Calculated properties

At the B2GP-PLYP-D3(BJ)//ωB97X-D3(BJ) level, the gas-phase dissociative electron attachment e⁻ + Co(MeCp)(CO) → Co(CO)⁻ + MeCp (remark: not checked against measurements; spin-contaminated) shows a thermochemical threshold at 0 K of 3.18 eV.
According to harmonic transition-state theory on rev-vdW-DF2, scission of surface-bound SiFCH3 into surface-bound CH3 and SiF on the Co/Si termination of CoSi(100) (remark: this method missed its lab check on barriers) has a base-10 logarithm of the forward reaction rate constant in s⁻¹ at 200 °C of 2.4, a base-10 logarithm of the forward reaction rate constant in s⁻¹ at 300 °C of 4.0, a base-10 logarithm of the forward reaction rate constant in s⁻¹ at 400 °C of 5.1 and a log10 of the reverse rate coefficient in s⁻¹ per surface site at 300 °C, for unit coverages of the reacting species of 8.3.
According to HSE06 on r2SCAN geometries, an H atom (of a hydroxyl; nearest O at 0.984 and 1.99 Å; its O has Zn at 2.09 Å (which has 4 O), In at 2.20 Å (5 O), In at 2.33 Å (6 O)) at interstitial H (charge -1; as a hydroxyl; nearest metals Zn at 2.3 Å, Zn at 2.5 Å, In at 2.8 Å, In at 2.8 Å and Zn at 2.9 Å) in amorphous In-Ga-Zn-O (In:Ga:Zn = 3:1:2) (remark: such values missed their lab check, which had only other elements; a learned potential made the glass; it may ionize in a larger cell; metals trap two of the electrons, and in HSE06 such forms are almost never as stable as charge +1) has a NQCC C_Q for ²H of 0.245 MHz and a η (EFG) of 0.02.
According to PBEsol ΔSCF on r2SCAN+rVV10 geometries, a Si atom (bonded to 3 C and Cl) of intact adsorbed SiMe3Cl on bare (0001)-oriented cobalt surface (coverage 1.19 × 10¹⁴ cm⁻²) (remark: not checked against measurements; at best metastable, as a reacted form is lower; the hole is probably overscreened in this small cell) has a Si 2p3/2 core-level shift relative to Si bonded to 3 C and Cl in gas-phase SiMe3Cl (adsorbate-free surface's work function added) of -0.57 eV.
At the HISS level, interstitial H in amorphous In-Ga oxide (In:Ga = 1:1) (180-atom sample no. 1, Fermi level at the conduction band minimum, against ½H2) (remark: a learned potential made the glass; the activation energy is too high, to judge by measurements; the highest saddle's energy is only estimated) shows a ΔEf(min) + ΔEm(long-range) for charge state +1 of 0.57 eV.
At the transition-state theory on r2SCAN+rVV10 level, HfCl4 adsorbed on a full inhibitor layer of aniline (bound by aniline → aniline*; 1.8 per nm²) on Pt (111), bare (supercell area of 1.67 nm²) (remark: not checked against measurements; it binds more strongly between the inhibitors; rates may be too high at low temperature; with estimated vibrations) shows an activation energy for molecular desorption from the Arrhenius equation at 250 °C of 1.20 eV, a log10 of the pre-exponential factor for molecular desorption in s⁻¹ at 250 °C of 16.2, a log10 k_des (k_des in s⁻¹) for desorption of the intact molecule at 150 °C of 1.9, a log10 k_des (k_des in s⁻¹) for desorption of the intact molecule at 250 °C of 4.6 and a log10 k_des (k_des in s⁻¹) for desorption of the intact molecule at 350 °C of 6.5.
According to r2SCAN+rVV10, the reaction Si-CH3 + H2S → Si-SH + CH4 of one molecule with one Si-CH3 bond in hydrogenated amorphous silicon carbon nitride (SiCN:H) with 39 at.% H (model composition Si36N22C28H54) (product geometry, one site chosen for a low TS energy (before reaction: bond length 1.88 Å, Si under attack bound to 1 N and 3 C, departing C bound to 3 H and 1 Si at 106°, 112° and 116° from the bond)) (remark: the glass is a bond-switching model) has a d(Si–S) between the attacked atom and the S from the molecule of 2.17 Å.
According to r2SCAN+rVV10, Pca2₁ Hf0.5Zr0.5O2 with 6.25% Ga on cation sites, compensated by vacancies on 1.56% of O sites ((111)-oriented film at -1% epitaxial strain, biaxial, one Hf15Zr15Ga2O63 special quasirandom structure, uniform switching in which polar layers become spacers and vice versa) has a mean anion displacement between the two polarization states, relative to the cations of 0.471 Å and a path-averaged dynamical charge of the anion of -1.96 e.
According to r2SCAN with semicore states, an O atom (bonded to 2 In and 1 Ga at 1.86 to 2.15 Å) in amorphous oxide of In and Ga in the atomic ratio 3:1 (pristine, quenched model 4) (remark: such values missed their lab check; a learned potential made the glass) has a ¹⁷O QCC (C_Q) of 5.17 MHz.
At the PBE0-D3(BJ)//ωB97X-D3(BJ) level, dissociative ionization of gaseous ReO3Cl into ReO2Cl + O⁺ + 2 e⁻ by electron impact (remark: not checked against measurements) shows a thermochemical threshold at 0 K of 19.77 eV.
According to PBE0-D3(BJ)//ωB97X-D3(BJ), the gas-phase dissociative electron attachment e⁻ + CHFClBr → CHFCl + Br⁻ (remark: not checked against measurements) has a thermochemical threshold at 0 K of -0.58 eV.
At the r2SCAN+rVV10 level, a pseudomorphic Al film on Au(110) shows an ε∥ vs. own fcc (110) (+ tensile, − compressive) of 2.8 %.